optB88-vdW on rev-vdW-DF2 geometries gives an ordered monolayer of the phosphonic acid C11H23O3P (R-PO(OH)2 → RPO3H* + ½ H2, R = undec-10-enyl) on pristine (111) facet of Ni (3.21 molecules per nm², 1 per cell) (remark: not checked against measurements; uncertain by about 0.2 μB) a spin moment change Δm<sub>s</sub> of the FM slab on coating of 0.3 μB per molecule.